{"formula": "Ti₂Pd₉Sb (titanium palladium antimonide)", "sg": "P4/mmm", "xc": "DFT (r2SCAN)", "electric field gradient Vzz at Ti [×10²¹ V/m²]": -0.23, "η of the EFG at Ti": 0.00, "magnitude of the Ti quadrupole coupling constant [MHz]": 1.38, "highest nuclear quadrupole resonance frequency of titanium [MHz]": 0.295, "electric field gradient Vzz at Sb [×10²¹ V/m²]": 3.27, "η of the EFG at Sb": 0.00}
{"formula": "BaSr3Ca2Mo2O12", "sg": "R3m", "xc": "DFT (r2SCAN)", "average partial charge on barium by Bader partitioning [e]": 1.60, "average partial charge on strontium by Bader partitioning [e]": 1.66, "average partial charge on calcium by Bader partitioning [e]": 1.55, "average partial charge on molybdenum by Bader partitioning [e]": 2.90, "average partial charge on oxygen by Bader partitioning [e]": -1.29}
{"formula": "Rb₂NaMg₂H₇ (rubidium sodium magnesium hydride)", "sg": "I4/mmm", "xc": "r2SCAN + SOC", "r²SCAN bandgap including SOC [eV]": 3.75}
{"formula": "intermetallic Ta₃W", "sg": "Immm", "xc": "DFT (r2SCAN)", "width of the hyperbolic region [eV]": 0.00, "average imaginary part of the interband relative permittivity (800–2500 nm)": 34}